DFT results

[ωB97M-V/SMD//B3LYP-D4 with 12 explicit outer waters and a learned potential's vibrations] aqueous conversion of [MoO2(H2PO4)2(H2O)2] (octahedral, singlet, ligand bound by 2 phosphoryl O, protonated at phosphoryl O ×4) to [MoO2(H2PO4)(H3PO4)(OH)(H2O)] (octahedral, singlet, ligand bound by 2 phosphoryl O, protonated at phosphoryl O ×5), balanced by liquid water; ligand, in any protonation state: phosphate (remark: not checked against measurements; unsure by about 10 kJ/mol): standard free energy change ΔG° at 25 °C = 16.0 kJ mol⁻¹
[ωB97M-V/SMD//B3LYP-D4 with no outer waters] aqueous conversion of [B(C3H3O4)(OH)2(H2O)] (tetrahedral, singlet, ligand bound by 1 carboxyl O, protonated at carboxyl O) to [B(C3H3O4)(OH)2] (trigonal planar, singlet, ligand bound by 1 carboxyl O, protonated at carboxyl O), balanced by liquid water; ligand, in any protonation state: malonate (remark: not checked against measurements): standard free energy change ΔG° at 25 °C = -15.1 kJ mol⁻¹
[ωB97M-V/SMD//B3LYP-D4 with no outer waters] aqueous conversion of [Ca(C6H5O7)(H2O)5]⁻ (dodecahedral, singlet, ligand bound by 1 alcohol OH and 2 carboxyl O, protonated at coordinated alcohol O) to [Ca(C6H5O7)(H2O)3]⁻ (octahedral, singlet, ligand bound by 1 alcohol OH and 2 carboxyl O, protonated at coordinated alcohol O), balanced by liquid water; ligand, in any protonation state: citrate (remark: not checked against measurements): standard free energy change ΔG° at 25 °C = 3.8 kJ mol⁻¹
[LC-ωPBE-D3(BJ)/SMD//B3LYP-D4 with no outer waters] aqueous conversion of [TeCl5]⁻ (distorted square pyramidal, singlet) to [TeCl5(H2O)]⁻ (octahedral, singlet), stoichiometry completed with H₂O(l) (remark: not checked against measurements): standard free energy change ΔG° at 25 °C = 18.5 kJ mol⁻¹